La2CuSi (R3m), (11-20) surface, 4.2 Å film; HISS; calculated band gap: 0.00 eV